First-principles data

ordered Si0.5Ge0.5 (Iba2)
functional: GFN1-xTB (tight binding)
mean density of states in a window of roughly ±0.4 eV centred on EF: 0.152 states/eV per atom
mixing energy relative to Si and Ge in the Ia-3 structure: -70.25 meV per atom

covellite copper(II) sulfide
functional: MS2
mean density of states in a window of roughly ±0.4 eV centred on EF: 0.339 states/eV per atom

Pt (Fm-3m), Cu substituting for Pt, 1 in 27
functional: GGA-PBEsol
mean density of states in a window of roughly ±0.4 eV centred on EF: 1.462 states/eV per atom

FeSi-type AlPt, substitutional Zn impurity at the Al site (Zn_Al), 1 in 16
functional: GGA-PBE
remark: doubtful
mean density of states in a window of roughly ±0.4 eV centred on EF: 0.245 states/eV per atom